First-principles data

hybrid DFT (HSE06) predicts that the germanium-lithium pair (Ge_Al–Li_Al) in wurtzite AlN (space group No. 186) (charge +1, spin 1, about C1 symmetry, nucleus: N with 3 Al at 1.89 to 1.90 Å and 1 Li at 2.30 Å, 3.45 Å from the atom with the most spin) (remark: the ground state is unsure) has an isotropic part of the nitrogen-14 hyperfine tensor of 10.3 MHz, a ¹⁴N dipolar HFCC A_dip (A∥ = A_iso + 2A_dip) of 17.1 MHz, a ¹⁴N NQCC of 5.43 MHz, an asymmetry parameter η of 0.04, a N↑ − N↓ in the atom's Voronoi cell of 0.735 electrons and a Ns↑ − Ns↓ in the atom's PAW sphere of 0.017 electrons.